Simulation summary

fcc Cu(111) on top of rhombohedral Bi₂Te₃(0001) by r2SCAN+rVV10 (remark: this method failed a lab check: work of separation) → work of separation (WoS) 1.08 J/m²